{"formula": "chlorine-passivated silicon (001) 2×1 surface at +1.5% strain parallel to the surface", "case": "reaction SiH4(g) + Cl* → H* + SiH3Cl(g) (exchange with a surface group; the two bonds swap partners) at a surface Si atom, 2.44 nm² supercell", "xc": "transition-state theory on r²SCAN+rVV10", "remark": "not checked against measurements", "log10 of the gas-surface reaction rate in s⁻¹ per free site at a reactant gas pressure of 1 Torr and 400 °C": -8.0, "log10 of the gas-surface reaction rate in s⁻¹ per free site at a reactant gas pressure of 1 Torr and 600 °C": -5.4, "log10 of the gas-surface reaction rate in s⁻¹ per free site at a reactant gas pressure of 1 Torr and 800 °C": -3.7, "log10 of the gas-surface reaction rate in s⁻¹ per free site at a reactant gas pressure of 1 Torr and 1000 °C": -2.6}
{"formula": "a-SiO2, surface OH number density = 4.1 per nm²", "case": "etch step (*O)3Si(OH) + SF4(g) → (*O)3SiF + SF3(OH)(g) (SF4 replacing OH), site with one Si atom initially bonded to four O atoms (1.59, 1.61, 1.64, 1.65 Å), 1.45 nm² surface cell", "xc": "transition-state theory on ωB97M-V//r²SCAN+rVV10", "remark": "r2SCAN+rVV10 missed its lab check on barriers; one patch of a glass that a learned potential made; one site of one small amorphous model; the surface is metastable, as it has a lower form", "log10 of the rate of passing over the activation barrier in s⁻¹ per available site, gas reactant at 1 Torr, 25 °C": -12.2, "log10 of the rate of passing over the activation barrier in s⁻¹ per available site, gas reactant at 1 Torr, 250 °C": -6.6, "log10 of the rate of passing over the activation barrier in s⁻¹ per available site, gas reactant at 1 Torr, 600 °C": -3.5, "log10 k (k in s⁻¹) at 25 °C, starting from the adsorbed state": -7.9, "log10 k (k in s⁻¹) at 250 °C, starting from the adsorbed state": 0.6, "log10 k (k in s⁻¹) at 600 °C, starting from the adsorbed state": 5.2}
{"formula": "otherwise H-terminated Ge(001)-(2×1)", "case": "reaction Ge2H6(g) → Ge2H5* + H* (dissociative adsorption) at the two atoms of one dimer (bare Ge and bare Ge), 2.56 nm² supercell", "xc": "transition-state theory on r²SCAN+rVV10", "remark": "this method missed its lab check on barriers", "log10 of the gas-surface reaction rate in s⁻¹ per free site at a reactant gas pressure of 1 Torr and 300 °C": 1.1, "log10 of the gas-surface reaction rate in s⁻¹ per free site at a reactant gas pressure of 1 Torr and 400 °C": 1.1, "log10 of the gas-surface reaction rate in s⁻¹ per free site at a reactant gas pressure of 1 Torr and 500 °C": 1.2, "log10 k (s⁻¹) for barrier crossing from the adsorbed state, 300 °C": 7.8, "log10 k (s⁻¹) for barrier crossing from the adsorbed state, 400 °C": 8.5, "log10 k (s⁻¹) for barrier crossing from the adsorbed state, 500 °C": 9.0}
{"formula": "otherwise H-terminated Ge(001)-(2×1)", "case": "reaction SiHCl3(g) → SiHCl2* + Cl* (dissociative adsorption; SiHCl2 goes to the Ge atom and Cl to the Si atom) at the two atoms of one dimer (bare Ge and bare Si), 2.56 nm² supercell", "xc": "transition-state theory on r²SCAN+rVV10", "remark": "this method missed its lab check on barriers", "log10 of the gas-surface reaction rate in s⁻¹ per free site at a reactant gas pressure of 1 Torr and 300 °C": 1.5, "log10 of the gas-surface reaction rate in s⁻¹ per free site at a reactant gas pressure of 1 Torr and 400 °C": 1.5, "log10 of the gas-surface reaction rate in s⁻¹ per free site at a reactant gas pressure of 1 Torr and 500 °C": 1.4, "log10 k (s⁻¹) for barrier crossing from the adsorbed state, 300 °C": 9.3, "log10 k (s⁻¹) for barrier crossing from the adsorbed state, 400 °C": 9.7, "log10 k (s⁻¹) for barrier crossing from the adsorbed state, 500 °C": 10.0}
{"formula": "(0001) surface of β-Si3N4 terminated by NH2 (6.0 nm⁻²) and NH (6.0 nm⁻²)", "case": "etch step (*N)2(*NH)HfF + H2O(g) → (*N)2HfF(OH)···*NH2 (H2O adding across the Hf-N back bond (to *NH); Hf in place of the reacting Si atom; the site also has a dative bond to *NH), cell area 1.50 nm²", "xc": "transition-state theory on RPBE//r²SCAN+rVV10", "remark": "r2SCAN+rVV10 missed its lab check on barriers", "log₁₀[r(1 Torr, 25 °C)/s⁻¹] for reaction from the gas phase (r per free site)": -6.9, "log₁₀[r(1 Torr, 250 °C)/s⁻¹] for reaction from the gas phase (r per free site)": -3.4, "log₁₀[r(1 Torr, 600 °C)/s⁻¹] for reaction from the gas phase (r per free site)": -1.3}